DFT results

With DFT (r2SCAN), we obtain for S impurity in the Σ7 (0001) twist GB of hcp Ru (one solute atom per 1.33 nm²) (remark: not checked against measurements) a free-surface segregation energy from a substitutional site in bulk Ru (negative if bound) (solute at its most stable site on either fracture surface) of -4.79 eV. With DFT (r2SCAN), we obtain for Pd at the coincidence interface between Ru(0001) and bcc Ta(110) (one solute atom per 0.76 nm², matched at 6:5 surface cells, rotated by 19.5°, Ta strained by 0.2% and -1.8%) (remark: not checked against measurements; an idealized interface, with no sites tried inside the Ta; the conductor would break within itself first) a free-surface segregation energy from a substitutional site in bulk Ru (negative if bound) (solute on the Ru fracture surface) of -0.89 eV. Calculations on Ag segregated to the coincidence interface between Ru(0001) and Si-terminated 3C-SiC(111) (one solute atom per 0.76 nm², matched at 4:3 surface cells, rotated by 30°, SiC strained by 1.4% and 1.4%) with DFT (r2SCAN) (remark: not checked against measurements; an idealized interface, with no sites tried inside the SiC) yield a free-surface segregation energy from a substitutional site in bulk Ru (negative if bound) (solute on the Ru fracture surface) of -1.78 eV. Calculations on sulfur segregated at the Ru(0001)∥N-terminated WC-type TaN(0001) coincidence interface (one solute atom per 1.01 nm², matched at 16:13 surface cells, rotated by 13.9°, TaN strained by 2.2% and 2.2%) with DFT (r2SCAN) (remark: not checked against measurements; an idealized interface, with no sites tried inside the TaN; the fracture surfaces are metastable) yield a free-surface segregation energy from a substitutional site in bulk Ru (negative if bound) (solute on the TaN fracture surface) of -3.43 eV.